At the SevenNet-l3i5 (machine-learned potential) level, PdFeMn₂ [#123] shows an elastic constant C44 of 50.86 GPa, a Poisson's ratio (Hill average) of 0.378, a longitudinal speed of sound in a polycrystal of 5.446 km/s, a transverse speed of sound in a polycrystal of 2.411 km/s and an elastic Debye temperature of 337.9 K.
At the PET-OMat-S (machine-learned potential) level, AuPtTi₂ [#123] shows an elastic constant C44 of 89.76 GPa, a Poisson's ratio (Hill average) of 0.318, a longitudinal speed of sound in a polycrystal of 4.380 km/s, a transverse speed of sound in a polycrystal of 2.265 km/s and an elastic Debye temperature of 298.2 K.